Calculations on V_O-V_O in A-La2O3 (charge +1, spin 1/2, on the O site with 6 La at a mean 2.73 Å and the O site with 4 La at a mean 2.39 Å, about Cs symmetry, nucleus: La with 6 O at 2.33 to 2.74 Å, 6.94 Å from the atom with the most spin) with DD-PBE0 on HSE06 geometries (remark: hardly checked against measurements for such a metal; the orbital term is left out, and may be large; the isotropic part lacks core polarization) yield an isotropic ¹³⁹La hyperfine coupling a of 76.3 MHz and an axial ¹³⁹La hyperfine coupling b (A∥ = a + 2b) of 14.3 MHz.